Calculations on a germanium vacancy (V_Ge) near the interface of SiO₂ with (110)-oriented Si₀.₇₅Ge₀.₂₅ biaxially strained to match silicon (d_int = 8.7 Å in Si₀.₇₅Ge₀.₂₅ (interface #1), 1NN shell: 2 Ge, 2 Si) with hybrid DFT (HSE06) (remark: one site in one model; one charge is only metastable; this method missed its lab check) yield a defect level above the Si₀.₇₅Ge₀.₂₅ VBM for a change of charge from +1 to 0 with atoms frozen in the initial-state geometry of 0.15 eV, a lattice relaxation energy following the vertical +1 → 0 transition of 0.33 eV, a defect level above the Si₀.₇₅Ge₀.₂₅ VBM for a change of charge from 0 to +1 with atoms frozen in the initial-state geometry of -0.44 eV, a lattice relaxation energy following the vertical 0 → +1 transition of 0.27 eV and a ΔQ (+1/0) of 9.3 amu^½ Å.